Calculated properties

Ge(100)-(2×1) fully covered by OH–Ge–Ge–H dimers, all oriented the same way within the row, etch step (*Ge)2(*GeH)Ge(OH) + HBr(g) → (*Ge)2GeBr(OH) + *GeH2 (HBr breaking the Ge-Ge dimer bond), at the Ge initially bonded to O at 1.80 Å and to Ge at 2.44, 2.45 and 2.51 Å, breaking its 2.51 Å bond, 1.28 nm² cell by transition-state theory on HSE06-D3(BJ)//r2SCAN+rVV10 with a ωB97M-V cluster correction (remark: r2SCAN+rVV10 missed its lab check on barriers; a higher saddle may lie on the way) => common logarithm of the rate in s⁻¹ per empty site for crossing the barrier from the gas at 1 Torr and 250 °C -6.8, common logarithm of the rate in s⁻¹ per empty site for crossing the barrier from the gas at 1 Torr and 600 °C -3.0
amorphous SiO2 with 4.1 F per nm², etch step (*O)2SiF2 + Cl2(g) → (*O)SiClF2 + *OCl (Cl2 breaking the Si-O back bond), at a site where one Si atom starts bonded to F at 1.56, F at 1.58, O at 1.60, O at 1.61 Å, 1.45 nm² cell by transition-state theory on r2SCAN+rVV10 (remark: this method missed its lab check on barriers; a lower path may exist; one patch of a glass that a learned potential made; one site of one small amorphous model; the surface is metastable, as it has a lower form) => log10 of the pseudo-first-order rate constant in s⁻¹ per free site, from the gas at 1 Torr and 25 °C -41.9, log10 of the pseudo-first-order rate constant in s⁻¹ per free site, from the gas at 1 Torr and 250 °C -22.9, log10 of the pseudo-first-order rate constant in s⁻¹ per free site, from the gas at 1 Torr and 600 °C -12.6, log10 k (k in s⁻¹) at 25 °C, starting from the adsorbed state -37.6, log10 k (k in s⁻¹) at 250 °C, starting from the adsorbed state -16.3, log10 k (k in s⁻¹) at 600 °C, starting from the adsorbed state -4.9
Si(110), with one F on each top Si atom, etch step (*Si)(*SiF)2SiF + H2O(g) → (*Si)(*SiF)2Si(OH) + HF(g) (H2O replacing F), 1.25 nm² cell by transition-state theory on r2SCAN+rVV10 (remark: this method missed its lab check on barriers) => common logarithm of the rate in s⁻¹ per empty site for crossing the barrier from the gas at 1 Torr and 25 °C -11.0, common logarithm of the rate in s⁻¹ per empty site for crossing the barrier from the gas at 1 Torr and 250 °C -5.6, common logarithm of the rate in s⁻¹ per empty site for crossing the barrier from the gas at 1 Torr and 600 °C -2.6, log₁₀ of the surface reaction rate constant k (s⁻¹) from the adsorbed state at 25 °C -7.6, log₁₀ of the surface reaction rate constant k (s⁻¹) from the adsorbed state at 250 °C 0.4, log₁₀ of the surface reaction rate constant k (s⁻¹) from the adsorbed state at 600 °C 4.6